Calculated properties

Q: What does PET-OMat-S (machine-learned potential) give for PtNiGeSi [P4mm]?
A: The enthalpy of formation is -0.3 eV per atom.

Task: estimate the PBE+D3(BJ) result for NbMoReS₆ [Cm].
Answer: enthalpy of formation -1.0 eV per atom

Q: What does GGA-PBE give for spinel ZnIn₂O₄?
A: The enthalpy of formation is -1.5 eV per atom.

Task: estimate the r²SCAN result for AgGaNBr [R3m].
Answer: enthalpy of formation -0.3 eV per atom